* AuCu3-type YIn3 (110), half a plane of In termination above YIn: r2SCAN γ_surf 0.85 J/m^2
* Cr4GeS8 (100) (F-43m), 2 S termination above 2 S and 2 Cr: r2SCAN γ_surf 0.36 J/m^2
* Sr2Ca2As2O (I4/mmm), (110) surface, ending in half a plane of Ca over Sr2As2O: r²SCAN+rVV10 γ_surf 0.93 J/m^2
* Y4MgAg2Zn (R-3m), (10-11) surface, ending in half a plane of Mg over Y: r2SCAN γ_surf 1.16 J/m^2